Q: What does B3LYP-D4/C-PCM give for the oxidation of the Ge–Sn linkage in the GeSn model compound GeF3–SnH3 with AcOOH in H2O (multistep oxidation in 1 M etchant with 3 extra explicit solvent waters) (remark: this method missed its lab check)?
A: The ΔG at 25 °C from the lower to the upper of the two points defining the ωB97M-V barrier is 55.8 kJ mol⁻¹.

Task: estimate the B3LYP-D4/C-PCM result for the aqueous cleavage of the Si-N bond of Si(NHSiH3)(OSiH3)(OH)-NHSiH3 (a cluster model of silicon oxynitride) by acid hydrolysis with H3O⁺ (3 further explicit waters, etchant at 1 mol/L, associative path) (remark: this method missed its lab check; ωB97M-V's Si-N barriers are far below those from measured etch rates).
Answer: ΔG at 25 °C from the lower to the upper of the two points defining the ωB97M-V barrier 61.4 kJ mol⁻¹

Q: What does B3LYP-D4/C-PCM give for the reaction of Si(OSiH3)3–OH (model compound for SiO2) with H3PO4 and the H3O⁺ ion that cleaves the Si–O linkage in water (3 additional explicit water molecules, 1 M preassociated etchant, associative pathway) (remark: this method missed its lab check)?
A: The ΔG at 25 °C from the lower to the upper of the two points defining the ωB97M-V barrier is 63.6 kJ mol⁻¹.

Q: What does B3LYP-D4/C-PCM give for the aqueous cleavage of the Si-N bond of Si(NHSiH3)(NH2)2-NH2 (a cluster model of silicon nitride) by F⁻ (3 further explicit waters, etchant at 1 mol/L, associative path) (remark: this method missed its lab check; ωB97M-V's Si-N barriers are far below those from measured etch rates)?
A: The ΔG at 25 °C from the lower to the upper of the two points defining the ωB97M-V barrier is 77.6 kJ mol⁻¹.

Q: What does B3LYP-D4/C-PCM give for silicon–oxygen bond rupture in a cluster model of P2O5–SiO2 glass, SiF3-OPO(OH)2, on reaction with HF in aqueous media (3 added explicit waters, c(etchant) = 1 mol/L, along the associative path) (remark: this method missed its lab check)?
A: The ΔG at 25 °C from the lower to the upper of the two points defining the ωB97M-V barrier is 36.0 kJ mol⁻¹.

Q: What does B3LYP-D4/C-PCM give for the aqueous cleavage of the Si-N bond of SiCl(OH)2-NHSiH3 (a cluster model of nitride with leftover Cl) by water (pure water, 3 explicit water molecules added, via the associative pathway) (remark: this method missed its lab check; ωB97M-V's Si-N barriers are far below those from measured etch rates)?
A: The ΔG at 25 °C from the lower to the upper of the two points defining the ωB97M-V barrier is 61.5 kJ mol⁻¹.

Q: What does B3LYP-D4/C-PCM give for the aqueous cleavage of the Si-C bond of SiF3-CH3 (a cluster model of a low-k organosilicate) by two HF (3 further explicit waters, etchant at 1 mol/L, its parts already together, associative path) (remark: this method missed its lab check)?
A: The ΔG at 25 °C from the lower to the upper of the two points defining the ωB97M-V barrier is 155.7 kJ mol⁻¹.

Task: estimate the B3LYP-D4/C-PCM result for aqueous-phase Si–H scission by HF2⁻ in the SiH(SiH3)2-H cluster model of Si (4 added explicit waters, c(etchant) = 1 mol/L, along the associative path) (remark: this method missed its lab check).
Answer: ΔG at 25 °C from the lower to the upper of the two points defining the ωB97M-V barrier 93.8 kJ mol⁻¹

Q: What does B3LYP-D4/C-PCM give for the reaction of Si(OSiH3)2F–OSiH3 (model compound for SiO2) with HF and the H3O⁺ ion that cleaves the Si–O linkage in water (3 additional explicit water molecules, 1 M preassociated etchant, associative pathway) (remark: this method missed its lab check)?
A: The ΔG at 25 °C from the lower to the upper of the two points defining the ωB97M-V barrier is 72.9 kJ mol⁻¹.

Q: What does B3LYP-D4/C-PCM give for Si-Si bond cleavage in Si(SiH3)2(OH)-SiH3 (a cluster model of silicon) by HF2⁻ in aqueous solution (4 added explicit waters, c(etchant) = 1 mol/L, along the associative path) (remark: this method missed its lab check)?
A: The ΔG at 25 °C from the lower to the upper of the two points defining the ωB97M-V barrier is 80.4 kJ mol⁻¹.

Q: What does B3LYP-D4/C-PCM give for the aqueous cleavage of the Si-O bond of C6H18O3Si3 (SMILES C[Si]1(C)O[Si](C)(C)[O:2][Si:1](C)(C)O1, between its mapped atoms) by acid hydrolysis with H3O⁺ (3 added explicit waters, c(etchant) = 1 mol/L, along the associative path) (remark: this method missed its lab check; probably too high, as the hydronium must stay beside the bond)?
A: The ΔG at 25 °C from the lower to the upper of the two points defining the ωB97M-V barrier is 91.6 kJ mol⁻¹.

Q: What does B3LYP-D4/C-PCM give for the aqueous cleavage of the Si-O bond of Si(OSi(OH)3)F2-OSi(OH)3 (a cluster model of SiO2) by HF (3 added explicit waters, c(etchant) = 1 mol/L, along the associative path) (remark: this method missed its lab check)?
A: The ΔG at 25 °C from the lower to the upper of the two points defining the ωB97M-V barrier is 26.6 kJ mol⁻¹.

Q: What does B3LYP-D4/C-PCM give for the aqueous cleavage of the Si-P bond of SiH2(OH)-PH2 (a cluster model of phosphorus-doped silicon) by HF2⁻ (3 added explicit waters, c(etchant) = 1 mol/L, along the associative path) (remark: this method missed its lab check; rough, as its top isn't a saddle)?
A: The ΔG at 25 °C from the lower to the upper of the two points defining the ωB97M-V barrier is 51.6 kJ mol⁻¹.

Task: estimate the B3LYP-D4/C-PCM result for the oxidation of the Si–H bond in the SiGe cluster model Si(GeH3)(SiH3)(OH)–H by HO2⁻ in water (multistep oxidation in 1 M etchant with 3 extra explicit solvent waters) (remark: this method missed its lab check).
Answer: ΔG at 25 °C from the lower to the upper of the two points defining the ωB97M-V barrier 64.0 kJ mol⁻¹

Q: What does B3LYP-D4/C-PCM give for the reaction in water in which HO2⁻ retains its O–O bond while cleaving the Si–O bond of a Si(OH)F2-OSiH3 cluster used to model SiO2 (3 added explicit waters, c(etchant) = 1 mol/L, along the associative path) (remark: this method missed its lab check)?
A: The ΔG at 25 °C from the lower to the upper of the two points defining the ωB97M-V barrier is 79.9 kJ mol⁻¹.

Task: estimate the B3LYP-D4/C-PCM result for the Si-O bond-breaking step in wet etching of Al silicate by aqueous OH⁻ (cluster model Si(OH)3-OAl(OH)2(H2O)) (3 added explicit waters, c(etchant) = 1 mol/L, along the associative path) (remark: this method missed its lab check; the metal has fewer neighbors than in many solids, so may react far more easily than its film; the metal may hold too few waters; forms with a further bridge, which can be much lower, were left out).
Answer: ΔG at 25 °C from the lower to the upper of the two points defining the ωB97M-V barrier 125.6 kJ mol⁻¹

Task: estimate the B3LYP-D4/C-PCM result for the reaction of the HF2⁻ ion with Si(GeH3)2(SiH3)-H (a cluster model of SiGe) in water that breaks the Si-H bond (3 added explicit waters, c(etchant) = 1 mol/L, along the associative path) (remark: this method missed its lab check).
Answer: ΔG at 25 °C from the lower to the upper of the two points defining the ωB97M-V barrier 105.4 kJ mol⁻¹

Task: estimate the B3LYP-D4/C-PCM result for the hydrolytic cleavage of the Ge-Ge bond of Ge(OH)3-GeH3 in liquid water (cluster model for Ge) (pure water, 3 explicit water molecules added, via the associative pathway) (remark: this method missed its lab check; ωB97M-V's barriers for Ge and SiGe are far above those from measured etch rates).
Answer: ΔG at 25 °C from the lower to the upper of the two points defining the ωB97M-V barrier 159.3 kJ mol⁻¹

Task: estimate the B3LYP-D4/C-PCM result for aqueous Si-O scission with H2O2 as the etching species (no O-O cleavage, Si(OH)2F-OSi(OH)3 cluster for SiO2) (3 added explicit waters, c(etchant) = 1 mol/L, along the associative path) (remark: this method missed its lab check).
Answer: ΔG at 25 °C from the lower to the upper of the two points defining the ωB97M-V barrier 72.8 kJ mol⁻¹

Task: estimate the B3LYP-D4/C-PCM result for the aqueous cleavage of the Si-O bond of Si(OH)3-OSi(OH)F2 (a cluster model of SiO2) by HF2⁻ (3 further explicit waters, etchant at 1 mol/L, associative path) (remark: this method missed its lab check).
Answer: ΔG at 25 °C from the lower to the upper of the two points defining the ωB97M-V barrier 32.6 kJ mol⁻¹

Q: What does B3LYP-D4/C-PCM give for the aqueous cleavage of the Si-Si bond of Si(SiH3)(SnH3)(OH)-SiH3 (a cluster model of SiGeSn) by water (3 further explicit waters, in pure water, direct path with no adduct) (remark: this method missed its lab check)?
A: The ΔG at 25 °C from the lower to the upper of the two points defining the ωB97M-V barrier is 127.1 kJ mol⁻¹.

Q: What does B3LYP-D4/C-PCM give for the aqueous oxidation of the Si-Ge bond of SiH2(GeH3)-GeH3 (a cluster model of SiGe) by H2O2 with F⁻ (3 further explicit waters, etchant at 1 mol/L, its parts already together, multistep oxidation) (remark: this method missed its lab check; ωB97M-V's barriers for Ge and SiGe are far above those from measured etch rates)?
A: The ΔG at 25 °C from the lower to the upper of the two points defining the ωB97M-V barrier is 102.9 kJ mol⁻¹.

Q: What does B3LYP-D4/C-PCM give for the reaction of water with SiF3–CH(SiH3)2 (model compound for SiC or SiCO) that cleaves the Si–C linkage in aqueous solution (pure water, 3 explicit water molecules added, via the associative pathway) (remark: this method missed its lab check)?
A: The ΔG at 25 °C from the lower to the upper of the two points defining the ωB97M-V barrier is 163.8 kJ mol⁻¹.

Q: What does B3LYP-D4/C-PCM give for the aqueous cleavage of the Si-C bond of Si(OH)3-CH2NH2 (a cluster model of a low-k film, as made or after a plasma) by acid hydrolysis with H3O⁺ (3 added explicit waters, c(etchant) = 1 mol/L, along the associative path) (remark: this method missed its lab check)?
A: The ΔG at 25 °C from the lower to the upper of the two points defining the ωB97M-V barrier is 176.6 kJ mol⁻¹.

Q: What does B3LYP-D4/C-PCM give for the aqueous cleavage of the Si-H bond of Si-H at a corner of a ten-atom cage cut from silicon and capped with H, as on a (111) face (a cluster model of silicon) by water (3 further explicit waters, in pure water, associative path) (remark: this method missed its lab check)?
A: The ΔG at 25 °C from the lower to the upper of the two points defining the ωB97M-V barrier is 160.4 kJ mol⁻¹.

Q: What does B3LYP-D4/C-PCM give for the aqueous cleavage of the Si-O bond of Si(CH=CH2)(OH)2-OSiH3 (a cluster model of a low-k film or a silane's monolayer) by F⁻ (3 added explicit waters, c(etchant) = 1 mol/L, along the associative path) (remark: this method missed its lab check)?
A: The ΔG at 25 °C from the lower to the upper of the two points defining the ωB97M-V barrier is 75.9 kJ mol⁻¹.

Task: estimate the B3LYP-D4/C-PCM result for the aqueous oxidation of the Si-Si bond of SiH(SiH3)2-SiH3 (a cluster model of silicon) by peracetic acid with HF (+3 explicit H2O, [preassociated etchant] = 1 M, one-step oxidation) (remark: this method missed its lab check).
Answer: ΔG at 25 °C from the lower to the upper of the two points defining the ωB97M-V barrier 110.8 kJ mol⁻¹

Q: What does B3LYP-D4/C-PCM give for the aqueous cleavage of the Zn-O bond of Zn(OH)(H2O)2-OSn(OH)3 (a cluster model of an oxide of In, Ga, Zn or Sn, such as IGZO or ITO) by HF with H3O⁺ (pathway with the new ligand coordinating to the metal first, 3 additional explicit waters, preformed etchant complex at 1 mol/L) (remark: this method missed its lab check; the metal has fewer neighbors than in many solids, so may react far more easily than its film; the metal may hold too few waters; ωB97M-V's barriers on metals are below measured ones; forms with a further bridge, which can be much lower, were left out)?
A: The ΔG at 25 °C from the lower to the upper of the two points defining the ωB97M-V barrier is 15.7 kJ mol⁻¹.

Task: estimate the B3LYP-D4/C-PCM result for H3O⁺-mediated Ge–O bond hydrolysis in Ge(OH)3–OGeH3 (GeO2 cluster model) in aqueous solution (3 added explicit waters, c(etchant) = 1 mol/L, along the associative path) (remark: this method missed its lab check; probably too high, as the hydronium must stay beside the bond).
Answer: ΔG at 25 °C from the lower to the upper of the two points defining the ωB97M-V barrier 55.6 kJ mol⁻¹

Task: estimate the B3LYP-D4/C-PCM result for HF-mediated Si–N bond scission in the SiCN model cluster Si(NH2)3-NHSi(CH3)3 in water (3 added explicit waters, c(etchant) = 1 mol/L, along the associative path) (remark: this method missed its lab check; probably overstates the barrier, as another protonated group would leave first; ωB97M-V's Si-N barriers are far below those from measured etch rates).
Answer: ΔG at 25 °C from the lower to the upper of the two points defining the ωB97M-V barrier 44.3 kJ mol⁻¹

Task: estimate the B3LYP-D4/C-PCM result for the attack of aqueous HF on Si(SiH3)(SnH3)(OH)–H (molecular model of SiGeSn) with Si–H bond rupture (3 added explicit waters, c(etchant) = 1 mol/L, along the associative path) (remark: this method missed its lab check).
Answer: ΔG at 25 °C from the lower to the upper of the two points defining the ωB97M-V barrier 77.8 kJ mol⁻¹

Q: What does B3LYP-D4/C-PCM give for Si–N bond cleavage in the silicon oxynitride cluster model Si(NHSiH3)(OSiH3)(OH)-NHSiH3 by OH⁻ in aqueous solution (3 added explicit waters, c(etchant) = 1 mol/L, along the associative path) (remark: this method missed its lab check; ωB97M-V's Si-N barriers are far below those from measured etch rates)?
A: The ΔG at 25 °C from the lower to the upper of the two points defining the ωB97M-V barrier is 53.0 kJ mol⁻¹.